DFT (PBEsol) predicts that CuYS$_{2}$ (P3m1, trigonal) has a lowest zone-center optical phonon frequency (negative if imaginary) of 95.40 cm⁻¹, an average high-frequency dielectric constant of 9.111 and a directionally averaged long-wavelength refractive index of 3.018.
WC gives ZnTa2O6 (C2) a directionally averaged hole effective mass (harmonic mean) of 1.918 m₀.
DFT (r2SCAN) predicts that ScPb (Cmcm) (remark: without LO-TO splitting) has a highest phonon wavenumber at q = 0 (without LO–TO splitting) of 202 cm⁻¹.
DFT (PBEsol) predicts that NbHfN$_{2}$ (P-6m2, hexagonal) (SL with (m, n) = (3, 3)) has an E$_{f}$ of -1.55 eV/atom.
MACE-MPA-0 (machine-learned potential) gives AuPtW (I4mm, tetragonal) (remark: without LO-TO splitting) a highest phonon wavenumber at q = 0 (without LO–TO splitting) of 140 cm⁻¹.
r²SCAN+D3(BJ) predicts that Pd$_{3}$Ti$_{2}$ (C2/m, monoclinic) (remark: doubtful: it includes the strain energy of another functional's geometry) has an E$_{f}$ of -0.60 eV/atom.
hybrid DFT (HSE06) predicts that AgSr$_{2}$Sb (R-3m, rhombohedral) has a computed band gap E$_{g}$ of 0.29 eV.
hybrid DFT (HSE06) predicts that PdBaSi$_{3}$ (I4mm, tetragonal) has a density of states within about 0.2 eV of the Fermi energy of 0.317 states/eV per atom.